Simulation summary

Within r2SCAN meta-GGA, CuUNS (space group P4/nmm) (remark: the magnetic order is undecided) is found to have a magnetization M of 0.00 μB per atom.
Co2HfSi2 (space group I4/mmm, #139) was studied in r2SCAN meta-GGA, where its magnetization M equals 0.00 μB per atom.
Within DFT (PBE), TbMgIn (space group P-62m) (remark: 4f moments left out) is found to have a magnetization M of 0.00 μB per atom.
SrLi2Na2P2 (space group R-3m, #166) was studied in r2SCAN meta-GGA, where its magnetization M equals 0.00 μB per atom.
Within PBE0, ZnPbCs2F6 (space group P4mm, #99) is found to have a magnetization M of 0.00 μB per atom.
HgSO4 (space group I4_1/amd, #141) was studied in r²SCANh, where its magnetization M equals 0.00 μB per atom.
Ni2TeI (space group P4mm, #99) was studied in r2SCAN meta-GGA (remark: the magnetic order is undecided), where its magnetization M equals 0.00 μB per atom.
Within DFT (PBE), Ru4BaB4 (space group P4_2/n, #86) is found to have a magnetization M of 0.00 μB per atom.
Within DFT (PBE), TaRb3Se4 (space group I-43m, #217) is found to have a magnetization M of 0.00 μB per atom.
Within HSE06 hybrid DFT, NiFeO5As (space group C2/c, #15) is found to have a magnetization M of 0.00 μB per atom.
Within HSE06+D3, Sn2TlI5 (space group I4/mcm, #140) is found to have a magnetization M of 0.00 μB per atom.
Within r²SCAN+rVV10, LiSbO2 (space group C2/c, #15) is found to have a magnetization M of 0.00 μB per atom.
Within DFT (PBE), BaAgTeF (space group P4/nmm, #129) is found to have a magnetization M of 0.00 μB per atom.
Ba2InTaO6 (space group R-3m) was studied in r2SCAN meta-GGA, where its magnetization M equals 0.00 μB per atom.
Within DFT (PBE), Na2B3F11 (space group C2, #5) is found to have a magnetization M of 0.00 μB per atom.
Within DFT (PBE), MoWKO6 (space group F-43m, #216) is found to have a magnetization M of 0.00 μB per atom.
Co3OF5 (space group P2_1/m, #11) was studied in r2SCAN meta-GGA, where its magnetization M equals 0.00 μB per atom.
Within r²SCANh, Li4ZrO4 (space group P-43m) is found to have a magnetization M of 0.00 μB per atom.
AlY2Ge2 (space group P4/mbm, #127) was studied in r2SCAN meta-GGA, where its magnetization M equals 0.00 μB per atom.
FeV2SbO8 (space group Immm) was studied in r²SCAN+U, where its magnetization M equals 0.00 μB per atom.
Within r2SCAN meta-GGA, ZrCeSb (space group I4/mmm, #139) is found to have a magnetization M of 0.00 μB per atom.
Eu2TeI2 (space group P-3m1, #164) was studied in r²SCAN+rVV10, where its magnetization M equals 2.80 μB per atom.
Within DFT (PBE), Li2ScNiAl2 (space group Cmcm) is found to have a magnetization M of 0.00 μB per atom.
Tl3Ge2F11 (space group P-1, #2) was studied in r2SCAN meta-GGA, where its magnetization M equals 0.00 μB per atom.
MoMgLaKO6 (space group P2_1/m, #11) was studied in r2SCAN meta-GGA, where its magnetization M equals 0.00 μB per atom.
CsLu2Cu3Se5 (space group Cmcm) was studied in r2SCAN meta-GGA, where its magnetization M equals 0.00 μB per atom.
RbMnF4 (space group P4/mbm) was studied in r²SCAN+U, where its magnetization M equals 0.67 μB per atom.
WBI2Cl4 (space group Pmm2) was studied in r²SCAN+D4, where its magnetization M equals 0.00 μB per atom.
Within r²SCAN+rVV10, EuLi2KTe4 (space group I4mm, #107) (remark: the magnetic order is undecided) is found to have a magnetization M of 0.86 μB per atom.
OsSi2 (space group Cmce, #64) was studied in r2SCAN meta-GGA, where its magnetization M equals 0.00 μB per atom.
Within r²SCAN+rVV10, Tl2BaCl4 (space group I-42d) is found to have a magnetization M of 0.00 μB per atom.
Within DFT (PBE), La3Cu3Bi4 (space group I-43d) is found to have a magnetization M of 0.00 μB per atom.